Compound	Symmetry	Case	Functional	Remark	Result
VNi7	P-6m2, #187	keeping the HfNi7 lattice	DFT-PBEsol	-	bulk modulus B 156 GPa
Hf6Sb2As	P-62m, #189	-	PET-OMat-S (machine-learned potential)	-	formation energy -0.54 eV atom⁻¹
La2Pd2Au3	C2/m, #12	(010)-plane biaxial strain: +1.5%	PBEsol+DMFT	-	largest local d moment surviving at long times in the paramagnet 0.000 Bohr magnetons; largest equal-time local magnetic moment of any d shell 0.688 Bohr magnetons; mass enhancement factor 1.005
Cu4Si	I4/m	-	DFT-PBEsol	-	V/N 11.5 Å³ per atom
LaCoAl6	P4/mmm, #123	-	DFT-HSE06	-	near-Fermi-level density of states (DOS, window half-width ≈ 0.2 eV) 0.354 states/eV per atom
MnPtGa2	P4/mmm, #123	-	WC	not the ground state	magnetic moment per atom 0.54 μB/atom
KPrO2	R-3m, #166	-	MS-PBEl	-	near-Fermi-level density of states (DOS, window half-width ≈ 0.2 eV) 0.973 states/eV per atom; average Fermi velocity 0.753 10⁵ m/s; DOS spin polarization near EF 100 %; largest local magnetic moment (spin contribution) 1.908 Bohr magnetons
SrNbNO2	Ima2	-	MS2	-	V/N 13.6 Å³ per atom